According to r2SCAN, the (001) surface of Ba2LaAgTi4O12 (space group I4/mmm) has a surface energy per unit area of 1.0 J m⁻².
At the r2SCAN level, the (241) surface plane of orthorhombic Ir<sub>2</sub>Pt<sub>6</sub>BeSi<sub>3</sub> (space group #65) shows a surface energy per unit area of 2.1 J m⁻².
According to r2SCAN, the (2-1-13) surface of Ca2TiGeO6 (space group R3) has a surface energy per unit area of 0.9 J m⁻².
At the r2SCAN+rVV10 level, the (211) surface plane of tetragonal Cd<sub>2</sub>ZnTe<sub>3</sub> (space group #131) shows a surface energy per unit area of 0.2 J m⁻².
At the r2SCAN+rVV10 level, the (211) surface plane of orthorhombic CsRbCd<sub>3</sub>Te<sub>4</sub> (space group #46) shows a surface energy per unit area of 0.4 J m⁻².
At the r2SCAN level, the (301) surface of Y2ReO5 (space group I4/m) shows a surface energy per unit area of 1.1 J m⁻².
According to r2SCAN, the (100) surface plane of orthorhombic Ta<sub>2</sub>Nb<sub>4</sub>PtAl (space group #47) has a surface energy per unit area of 2.5 J m⁻².
At the r2SCAN level, the (112) surface of Pb2FeOsO6 (space group Imma) shows a surface energy per unit area of 0.6 J m⁻².